Calculated properties

[WC] LuAlH4F2 [I4/mmm, tetragonal] (remark: doubtful: it includes the strain energy of another functional's geometry): LuAlF6–LuAlH6 mixing energy (Fm-3m endmembers as reference) = 6.173 meV atom⁻¹
[PBEsol+D3(BJ)] LuAlHF5 [I4mm, tetragonal] (remark: doubtful: the cell and its end members may not have kept one structure): LuAlF6–LuAlH6 mixing energy (Fm-3m endmembers as reference) = -1.043 meV atom⁻¹